Simulation summary

Crystal & Case & Functional & Remark & Result \\
\hline
[Al(C$_2$O$_4$)$_2$(H$_2$O)$_2$]− in water & octahedral, singlet, ligand bound by 4 carboxyl O; ligand, in any protonation state: oxalate & B3LYP-D4/C-PCM with no outer waters & - & bond length r(O-H) at the H bearing the most positive charge 0.972 Å; vibrational zero-point energy 276.7 kJ/mol; ligancy of Al 6 \\
aqueous [Ru(H2PO4)2(H2O)4]⁺ & octahedral, doublet, ligand bound by 2 phosphoryl O, protonated at phosphoryl O ×4; ligand, in any protonation state: phosphate & B3LYP-D4/C-PCM with no outer waters & - & bond length r(O-H) at the H bearing the most positive charge 0.974 Å; vibrational zero-point energy 476.7 kJ/mol; ligancy of Ru 6 \\
aqueous [NbO(NH2OH)(OH)3(H2O)] & distorted octahedral, singlet, ligand bound by 1 O on N, protonated at amine N; ligand, in any protonation state: hydroxylamine & B3LYP-D4/C-PCM with no outer waters & - & bond length r(O-H) at the H bearing the most positive charge 0.971 Å; vibrational zero-point energy 287.8 kJ/mol; ligancy of Nb 6 \\
[Ca(C$_2$H$_4$NO$_2$)(H$_2$O)$_5$]⁺ cation in water & pentagonal bipyramidal, singlet, ligand bound by 2 carboxyl O; ligand, in any protonation state: glycinate & B3LYP-D4/C-PCM with no outer waters & - & bond length r(O-H) at the H bearing the most positive charge 0.970 Å; vibrational zero-point energy 484.6 kJ/mol; ligancy of Ca 7 \\
aqueous [RuO(HO2)(O2)(OH)(H2O)] & trigonal bipyramidal, triplet, ligand bound by 2 O, protonated at O; ligand, in any protonation state: peroxide & B3LYP-D4/C-PCM with no outer waters & a ligand is largely a radical, so the oxidation state is only formal & bond length r(O-H) at the H bearing the most positive charge 0.974 Å; vibrational zero-point energy 171.7 kJ/mol; ligancy of Ru 5 \\
aqueous [CeF3(OH)]⁻ & tetrahedral, doublet & B3LYP-D4/C-PCM with no outer waters & - & bond length r(O-H) at the H bearing the most positive charge 0.968 Å; vibrational zero-point energy 36.1 kJ/mol; ligancy of Ce 4 \\
aqueous [WO2(C2H4NO2)(OH)(H2O)] & distorted octahedral, singlet, ligand bound by 1 amine N and 1 carboxyl O; ligand, in any protonation state: glycinate & B3LYP-D4/C-PCM with no outer waters & - & bond length r(O-H) at the H bearing the most positive charge 0.971 Å; vibrational zero-point energy 302.2 kJ/mol; ligancy of W 6 \\
aqueous-phase [Hf(C$_2$O$_4$)(OH)$_2$(H$_2$O)$_3$] & pentagonal bipyramidal, singlet, ligand bound by 2 carboxyl O; ligand, in any protonation state: oxalate & B3LYP-D4/C-PCM with no outer waters & - & bond length r(O-H) at the H bearing the most positive charge 0.972 Å; vibrational zero-point energy 326.5 kJ/mol; ligancy of Hf 7 \\
aqueous-phase [Co(H$_2$P$_2$O$_7$)(H$_2$O)$_4$] & octahedral, quartet, ligand bound by 2 phosphoryl O, protonated at phosphoryl O ×2; ligand, in any protonation state: pyrophosphate & B3LYP-D4/C-PCM with no outer waters & - & bond length r(O-H) at the H bearing the most positive charge 0.973 Å; vibrational zero-point energy 399.5 kJ/mol; ligancy of Co 6 \\
aqueous-phase [Si(C$_6$H$_5$O)(OH)$_3$] & tetrahedral, singlet, ligand bound by 1 phenolic O; ligand, in any protonation state: phenolate & B3LYP-D4/C-PCM with no outer waters & - & bond length r(O-H) at the H bearing the most positive charge 0.969 Å; vibrational zero-point energy 361.5 kJ/mol; ligancy of Si 4 \\
[Cu(NH$_3$)$_3$(OH)]⁺ cation in water & square planar, doublet & B3LYP-D4/C-PCM with no outer waters & - & bond length r(O-H) at the H bearing the most positive charge 0.968 Å; vibrational zero-point energy 334.9 kJ/mol; ligancy of Cu 4 \\
aqueous species Ga(NH$_3$)$_2$(OH)(H$_2$O)$_3$²⁺ & singlet state, octahedral geometry & B3LYP-D4/C-PCM with no outer waters & - & bond length r(O-H) at the H bearing the most positive charge 0.973 Å; vibrational zero-point energy 433.6 kJ/mol; ligancy of Ga 6 \\
[Ge(HPO$_4$)(OH)$_4$]²⁻ anion in water & trigonal bipyramidal, singlet, ligand bound by 1 phosphoryl O, protonated at phosphoryl O; ligand, in any protonation state: phosphate & B3LYP-D4/C-PCM with no outer waters & - & bond length r(O-H) at the H bearing the most positive charge 0.970 Å; vibrational zero-point energy 217.9 kJ/mol; ligancy of Ge 5 \\
aqueous [Zn(C2H4O7P2)(H2O)3]²⁻ & distorted trigonal bipyramidal, singlet, ligand bound by 2 phosphoryl O, protonated at alcohol O; ligand, in any protonation state: 1-hydroxyethane-1,1-diphosphonate & B3LYP-D4/C-PCM with no outer waters & - & bond length r(O-H) at the H bearing the most positive charge 0.971 Å; vibrational zero-point energy 418.5 kJ/mol; ligancy of Zn 5 \\
aqueous [TaOCl2(OH)3]²⁻ & distorted octahedral, singlet & B3LYP-D4/C-PCM with no outer waters & - & bond length r(O-H) at the H bearing the most positive charge 0.968 Å; vibrational zero-point energy 112.0 kJ/mol; ligancy of Ta 6 \\
aqueous [SnF3(OH)(H2O)2] & octahedral, singlet & B3LYP-D4/C-PCM with no outer waters & - & bond length r(O-H) at the H bearing the most positive charge 0.975 Å; vibrational zero-point energy 178.6 kJ/mol; ligancy of Sn 6 \\